Simulation summary

- t-hafnium(IV) oxide, neutral Hf-site vacancy (V_Hf), 48-atom cell: DFT-PBEsol net spin magnetisation per cell 4 μ_B, maximum local spin moment 0.551 μ_B
- CdSrBa4O6 (Pmmm): PBE+D3 ΔH_f -2.57 eV atom⁻¹